DFT results

When MgCu2 (Fd-3m) is measured, the C44 is 42.3 GPa. rVV10 gives MgCu2 (Fd-3m) an elastic constant C33 of 126 GPa, an elastic constant C44 of 43.1 GPa and an elastic constant C66 of 43.1 GPa.